Q: What does DFT (r2SCAN) give for Ag8Se2S in Cm?
A: The n-type DOS effective mass is 1.5 m_0, the effective density of states at the conduction band edge at room temperature is 4.4e+19 cm^-3, the energy separation between the two lowest conduction bands is 0.63 eV, the hole eff. mass is 0.68 m_0, the DOS effective mass m*_DOS (holes) is 3.5 m_0 and the effective valence band density of states (300 K) is 1.6e+20 cm^-3.

Q: What does r²SCAN+rVV10 give for monoclinic C8H16Au2N8Ni in C2/m?
A: The n-type DOS effective mass is 0.75 m_0, the effective density of states at the conduction band edge at room temperature is 1.6e+19 cm^-3, the ΔE to next CB (same spin) is 0.98 eV, the energy distance to the bottom of the conduction band of opposite spin is 0.02 eV, the hole eff. mass is 15 m_0 and the DOS effective mass m*_DOS (holes) is 8.2 m_0.

Q: What does DFT (r2SCAN) give for rhombohedral BaCm(CO3)2F in R-3m?
A: The n-type DOS effective mass is 20 m_0, the effective density of states at the conduction band edge at room temperature is 2.3e+21 cm^-3, the ΔE to next CB (same spin) is 0.00 eV, the hole eff. mass is 2.6 m_0, the DOS effective mass m*_DOS (holes) is 3.2 m_0 and the effective valence band density of states (300 K) is 1.4e+20 cm^-3.

Task: estimate the r²SCAN+rVV10 result for C20H20N10NiO2S4 in P-1.
Answer: n-type DOS effective mass 7.4 m_0, effective density of states at the conduction band edge at room temperature 5e+20 cm^-3, energy separation between the two lowest conduction bands 0.02 eV, DOS effective mass m*_DOS (holes) 18 m_0, effective valence band density of states (300 K) 1.9e+21 cm^-3 and energy separation ΔE to the next valence band 0.12 eV